According to r²SCAN, Au1 N1 Pd3 [Pm$\bar{3}$m] has an average volume per atom of 14.1 Å³/atom.
According to r²SCAN, Ge4 Sc1 Te2 [R$\bar{3}$m] has an average volume per atom of 26.9 Å³/atom.
At the r²SCAN level, Ir2 O1 Ti3 V1 [Fd$\bar{3}$m] shows a volumetric mass density of 10.41 g/cm^3, a formation energy ΔE$_{cp}$ relative to the most competing phases of 34 meV atom⁻¹, a cohesive energy per atom of 6.48 eV/atom and a DOS at the Fermi level of 0.53 per eV per atom.
At the r²SCAN+rVV10, against HSE06's band edges level, a $\mathrm{Sb_{Te}}$ center in ordered CsIn$_{0.5}$Ga$_{0.5}$Te$_{0.5}$S$_{1.5}$ [C2/c] shows a donor ionization energy ΔE$_{D}$ from the conduction band edge of 2.66 eV, an acceptor ionization energy of 1.62 eV, a deepest defect transition level, from the nearer of the VBM and CBM of 1.55 eV, a photon energy at the acceptor emission maximum of 1.22 eV and a defect capture barrier E$_{b}$ (classical) of 0.95 eV.